First-principles data

| compound | case | theory | remark | calculated bandgap energy (counting any defect levels) [eV] |
|---|---|---|---|---|
| (Ca, Ta) co-doped monoclinic HfO2 (P21/c) with 3.12% Ca and 6.25% Ta on the cation sites | zero pressure, one Hf29Ta2CaO64 SQS | HSE06 on r²SCAN+rVV10 geometries | not checked against measurements | 5.27 |